Nb3MoRu [Cmcm, #63] by r2SCAN+SOC → density of states within about 0.2 eV of the Fermi level 0.407 states/eV per atom